When Ba3In2O5Te [P4/mmm] is calculated with r2SCAN+SOC (remark: The undoped crystal's own electrons and holes change the coefficient by 10 μV/K or more up to 10¹⁹ per cm³ at 300 K, up to 10²⁰ at 600 K and up to 10²⁰ at 900 K, and the second set's often at heavier doping and lower temperature too. Those values, of which some even have their sign reversed, hang on the gap, and on giving electrons and holes the same relaxation time. r2SCAN usually makes a gap too narrow. HSE06 gives these bands a gap of 0.42 eV), the intrinsic carrier density at 300 K is 3.9e+18 cm⁻³, the intrinsic carrier density at 600 K is 1.4e+19 cm⁻³ and the intrinsic carrier density at 900 K is 3e+19 cm⁻³.

When AuRhS2 [No. 166] is calculated with HSE06+SOC, the intrinsic carrier density at 900 K is 1.6e+16 cm⁻³.

We ran r2SCAN+SOC on LiSrAs [No. 62] and found that its intrinsic carrier density at 900 K is 9.2e+15 cm⁻³.

We ran HSE06+SOC on příbramite (CuSbSe2) [Pnma] and found that its intrinsic carrier density at 600 K is 3.3e+15 cm⁻³ and its intrinsic carrier density at 900 K is 2.6e+17 cm⁻³.

We ran HSE06+SOC on luzonite Ga0.75Al0.25As and found that its intrinsic carrier density at 900 K is 1.6e+15 cm⁻³.

When Y2GeTaN5 [No. 36] is calculated with r2SCAN+SOC (remark: The undoped crystal's own electrons and holes change the coefficient by 10 μV/K or more up to 10¹⁸ per cm³ at 600 K and up to 10¹⁹ at 900 K, and the second set's often at heavier doping and lower temperature too. Those values, of which some even have their sign reversed, hang on the gap, and on giving electrons and holes the same relaxation time. r2SCAN usually makes a gap too narrow. HSE06 gives these bands a gap of 1.14 eV), the intrinsic carrier density at 300 K is 8.3e+13 cm⁻³, the intrinsic carrier density at 600 K is 1.1e+17 cm⁻³ and the intrinsic carrier density at 900 K is 1.8e+18 cm⁻³.

When Mg3Ta6O11 [No. 164] is calculated with r2SCAN+SOC (remark: The undoped crystal's own electrons and holes change the coefficient by 10 μV/K or more up to 10¹⁹ per cm³ at 600 K and up to 10²⁰ at 900 K, and the second set's often at heavier doping and lower temperature too. Those values, of which some even have their sign reversed, hang on the gap, and on giving electrons and holes the same relaxation time. r2SCAN usually makes a gap too narrow. HSE06 gives these bands a gap of 1.17 eV), the intrinsic carrier density at 300 K is 4.7e+15 cm⁻³, the intrinsic carrier density at 600 K is 2e+18 cm⁻³ and the intrinsic carrier density at 900 K is 2e+19 cm⁻³.

We ran r2SCAN+SOC on LaIrO3 [No. 62] (remark: The undoped crystal's own electrons and holes change the coefficient by 10 μV/K or more up to 10¹⁹ per cm³ at 900 K, and the second set's often at heavier doping and lower temperature too. Those values hang on the gap, and on giving electrons and holes the same relaxation time. r2SCAN usually makes a gap too narrow. HSE06 gives these bands a gap of 2.16 eV) and found that its intrinsic carrier density at 600 K is 2.1e+16 cm⁻³ and its intrinsic carrier density at 900 K is 1.2e+18 cm⁻³.

We ran r2SCAN+SOC on TaNiB2 [No. 62] (remark: The undoped crystal's own electrons and holes change the coefficient by 10 μV/K or more up to 10²¹ per cm³ at 300 K, up to 10²¹ at 600 K and up to 10²¹ at 900 K, and the second set's often at heavier doping and lower temperature too. Those values hang on the overlap, and on giving electrons and holes the same relaxation time. r2SCAN can close a real gap. HSE06 gives these bands no gap) and found that its intrinsic carrier density at 300 K is 2.8e+21 cm⁻³, its intrinsic carrier density at 600 K is 2.9e+21 cm⁻³ and its intrinsic carrier density at 900 K is 3.2e+21 cm⁻³.

When ZnTe [No. 186] is calculated with r2SCAN+SOC, the intrinsic carrier density at 900 K is 8.1e+14 cm⁻³.

When orthorhombic Sr2Ge [No. 62] is calculated with HSE06+SOC, the intrinsic carrier density at 600 K is 1.7e+16 cm⁻³ and the intrinsic carrier density at 900 K is 5.8e+17 cm⁻³.

We ran r2SCAN+SOC on Sr6GaN5 [P63/mcm] (remark: The undoped crystal's own electrons and holes change the coefficient by 10 μV/K or more up to 10¹⁹ per cm³ at 600 K and up to 10²⁰ at 900 K, and the second set's often at heavier doping and lower temperature too. Those values, of which some even have their sign reversed, hang on the gap, and on giving electrons and holes the same relaxation time. r2SCAN usually makes a gap too narrow. HSE06 gives these bands a gap of 1.17 eV) and found that its intrinsic carrier density at 300 K is 8.4e+14 cm⁻³, its intrinsic carrier density at 600 K is 4.8e+17 cm⁻³ and its intrinsic carrier density at 900 K is 5.7e+18 cm⁻³.